First-principles data

Within DD-RSH-CAM, Be on Mo's site in 2H-MoS2 (P63/mmc) is found to have a (0/-) level relative to the valence band maximum of 0.37 eV, a (0/-) level's depth below the conduction band minimum of 1.10 eV, a (-/2-) level relative to the valence band maximum of 0.95 eV and a (-/2-) level's depth below the conduction band minimum of 0.52 eV. Within r2SCAN+rVV10 + spin-orbit coupling, H adatom on free-standing monolayer InSe (remark: the same atoms are lower as another defect; such values missed their lab check) is found to have a (+/0) level relative to the valence band maximum of 1.50 eV, a (+/0) level's depth below the conduction band minimum of 0.55 eV, an ε(+1/0) − E_vac of -4.74 eV, a (0/-) level relative to the valence band maximum of 1.67 eV, a (0/-) level's depth below the conduction band minimum of 0.37 eV and an ε(0/-1) − E_vac of -4.57 eV. Within HSE06, the Sn–F complex (Sn_Hf–F_O) in monoclinic HfO2 (P2_1/c) (minimum-energy configuration at every charge state) (remark: its two charges lie on unlike sites or axes; not checked against measurements) is found to have a (+/-) level relative to the valence band maximum of 4.14 eV, a dε(+1/-1)/dP, referenced to the VBM of 43 meV/GPa and a ∂(E_CBM − ε(+1/-1))/∂P of -43 meV/GPa. Within HSE06, Os on W's site in free-standing monolayer 2H-WSe2 (remark: such values missed their lab check) is found to have a (0/-) level relative to the valence band maximum of 1.97 eV, a (0/-) level's depth below the conduction band minimum of 0.11 eV and an ε(0/-1) − E_vac of -3.50 eV.